Calculated properties

With DFT-PBE, we obtain for the (010) surface of RuMnO4 (space group Cmmm) (12.8 Å film) (remark: doubtful) a calculated energy gap of 0.00 eV.

Calculations on the (10-10) surface of ordered Ge0.75Si0.25 (space group P6_3mc, No. 186) (6.8 Å thick hydrogen-passivated film) with WC yield a calculated energy gap of 1.15 eV.